{"compound": "Mo((CH3)3CN)* → Mo* + (CH3)3CN* on Mo(321)", "method": "r²SCAN+rVV10//rev-vdW-DF2", "remark": "the same calculation in rev-vdW-DF2 missed its lab check", "barrier height from the adsorbed reactant to the transition state [eV]": 0.72}
{"compound": "reaction Ru(tmm)(CO)3* → Ru(CO)3* + tmm* on Ru(0001) precovered with 3.1 tmm per nm²", "system": "1.59 nm² cell, tmm: trimethylenemethane", "method": "rev-vdW-DF2", "remark": "this method missed its lab check on clean surfaces' barriers; only an estimate, as no saddle converged", "barrier height from the adsorbed reactant to the transition state [eV]": 2.21, "TS energy vs. gas-phase reactant [eV]": 1.74}
{"compound": "the reaction CCHCHCHCHC* → CCHCHCHCC* + H* on Ir(111)", "method": "rev-vdW-DF2", "remark": "this method missed its lab check", "barrier height from the adsorbed reactant to the transition state [eV]": 1.58}
{"compound": "RhCl(CO)2(ads) → Rh(CO)2(ads) + Cl(ads) on the Rh(111) surface", "method": "RPBE//rev-vdW-DF2", "barrier height from the adsorbed reactant to the transition state [eV]": 0.19, "TS energy vs. gas-phase reactant [eV]": -1.73}